First-principles data

Co₂NiPd (#187), (11-20)-oriented surface, slab thickness = 6.4 Å
functional: HISS
remark: doubtful: the cells may be in different spin or electronic states, so their differences needn't come from the stated change
magnetic moment per atom: 1.35 μB/atom